We ran r2SCAN+rVV10 on the band of the rock of NH2 bonded to Si (one mode per cell) at the reacting site after the step N-H* + SiH3(NiPr2) → N-SiH3* + HNiPr2 on β-Si3N4(0001) with 6.0 NH2/nm² and 6.0 NH/nm² (1.5 nm² cell) (remark: such values missed their lab check in r2SCAN+rVV10; the product may have lower forms) and found that its harmonic frequency with H replaced by D is 716 cm⁻¹.